DFT results

At the ωB97X-D3(BJ) level, gaseous SnCl4(PMe3)⁻ (doublet, anion of: tetrachloro(trimethylphosphine)tin) shows a largest Cl–Sn–P bond angle of 89 °.